DFT results

Compound  Space group  Method  Remark  Calculated Eg (incl. any SOC shift) − STH level depth [eV]
C2O3F2  P2_12_12_1  derived from HSE06, and from the study of self-trapping (r2SCAN+rVV10, with the carrier's self-interaction removed), with any spin-orbit correction  -  4.63
X2-Y2SiO5  -  derived from HSE06, and from the study of self-trapping (r2SCAN, with the carrier's self-interaction removed), with any spin-orbit correction  -  3.96
Ag(C4H6N2S)(NO3)  P2_1  derived from HSE06, and from the study of self-trapping (r2SCAN+rVV10, with the carrier's self-interaction removed), with any spin-orbit correction  -  3.09
BaMgO2  P3_121  derived from HSE06, and from the study of self-trapping (r2SCAN, with the carrier's self-interaction removed), with any spin-orbit correction  -  3.30
NaBaYF6  P3  derived from HSE06, and from the study of self-trapping (r2SCAN, with the carrier's self-interaction removed), with any spin-orbit correction  -  4.56
Rb3K3Se2S4  P-62m  derived from HSE06, and from the study of self-trapping (r2SCAN+rVV10, with the carrier's self-interaction removed), with any spin-orbit correction  -  1.04
ilmenite-type LiAsO3  -  derived from HSE06, and from the study of self-trapping (r2SCAN, with the carrier's self-interaction removed), with any spin-orbit correction  -  3.67
SrV2O6  Pnma  derived from HSE06, and from the study of self-trapping (r2SCAN, with the carrier's self-interaction removed), with any spin-orbit correction  -  2.81
Sr3(BO3)As  P63/mmc  derived from HSE06, and from the study of self-trapping (r2SCAN, with the carrier's self-interaction removed), with any spin-orbit correction  -  2.10
BaCa2O3  P-3m1  derived from HSE06, and from the study of self-trapping (r2SCAN, with the carrier's self-interaction removed), with any spin-orbit correction  -  2.53
SrPbO2  Pmmn  derived from HSE06, and from the study of self-trapping (r2SCAN+rVV10, with the carrier's self-interaction removed), with any spin-orbit correction  -  1.14
Sr2CuO2Cl  R-3m  derived from HSE06, and from the study of self-trapping (r2SCAN+rVV10, with the carrier's self-interaction removed), with any spin-orbit correction  -  3.11
zircon LuVO4  -  derived from HSE06, and from the study of self-trapping (r2SCAN, with the carrier's self-interaction removed), with any spin-orbit correction  -  3.67
CuMg2AlS4  I-42m  derived from HSE06, and from the study of self-trapping (r2SCAN, with the carrier's self-interaction removed), with any spin-orbit correction  -  3.07
Nd2(C4H4O4)2(C2O4)·2H2O  P-1  derived from HSE06, and from the study of self-trapping (r2SCAN+rVV10, with the carrier's self-interaction removed), with any spin-orbit correction  4f levels left out  2.36
delafossite YCuO2  R-3m  derived from HSE06, and from the study of self-trapping (r2SCAN, with the carrier's self-interaction removed), with any spin-orbit correction  -  3.30
beta1-K2ThF6  -  derived from HSE06, and from the study of self-trapping (r2SCAN+rVV10, with the carrier's self-interaction removed), with any spin-orbit correction  -  4.37
LiLa(CN2)2  P2_1/m  derived from HSE06, and from the study of self-trapping (r2SCAN, with the carrier's self-interaction removed), with any spin-orbit correction  -  3.15
BaSrLuBiO6  P2_1  derived from HSE06, and from the study of self-trapping (r2SCAN, with the carrier's self-interaction removed), with any spin-orbit correction  -  2.14
orthorhombic Y2TiO5  Pnma  derived from HSE06, and from the study of self-trapping (r2SCAN, with the carrier's self-interaction removed), with any spin-orbit correction  -  3.34
Cd2Ta2O7  C2/m  derived from HSE06, and from the study of self-trapping (r2SCAN, with the carrier's self-interaction removed), with any spin-orbit correction  -  3.82
Mg2TeO5  Cmcm  derived from HSE06, and from the study of self-trapping (r2SCAN, with the carrier's self-interaction removed), with any spin-orbit correction  -  1.95
ZnAlON  Pmc2_1  derived from HSE06, and from the study of self-trapping (r2SCAN, with the carrier's self-interaction removed), with any spin-orbit correction  -  2.73
CaTe3O8  C2/c  derived from HSE06, and from the study of self-trapping (r2SCAN, with the carrier's self-interaction removed), with any spin-orbit correction  -  2.39
h-YInO3  -  derived from HSE06, and from the study of self-trapping (r2SCAN, with the carrier's self-interaction removed), with any spin-orbit correction  -  2.32
YAG (Y3Al5O12)  Ia-3d  derived from HSE06, and from the study of self-trapping (r2SCAN, with the carrier's self-interaction removed), with any spin-orbit correction  -  4.21
Mg2Ge3O8  P4332  derived from HSE06, and from the study of self-trapping (r2SCAN, with the carrier's self-interaction removed), with any spin-orbit correction  -  3.13
PbMg2F6  P-31m  derived from HSE06, and from the study of self-trapping (r2SCAN+rVV10, with the carrier's self-interaction removed), with any spin-orbit correction  -  3.10
CaAl2O4  P21/m  derived from HSE06, and from the study of self-trapping (r2SCAN, with the carrier's self-interaction removed), with any spin-orbit correction  -  4.59
ilmenite-type MgGeO3  R-3  derived from HSE06, and from the study of self-trapping (r2SCAN+rVV10, with the carrier's self-interaction removed), with any spin-orbit correction  -  3.86
corundum-type Mg4Ta2O9  -  derived from HSE06, and from the study of self-trapping (r2SCAN, with the carrier's self-interaction removed), with any spin-orbit correction  -  3.67
Mg3Se2S  Cc  derived from HSE06, and from the study of self-trapping (r2SCAN, with the carrier's self-interaction removed), with any spin-orbit correction  -  3.08